r2SCAN gives wurtzite GaN co-doped with Mg (16.7% of cation sites) and Sn (16.7% of cation sites) (σ = 0, Ga<sub>32</sub>Mg<sub>8</sub>Sn<sub>8</sub>N<sub>48</sub> SQS (one configuration), lowest path found for P reversal of 48 f.u., no constraint on the path) (remark: not checked against measurements) a polarization switching barrier of 97.5 meV per formula unit.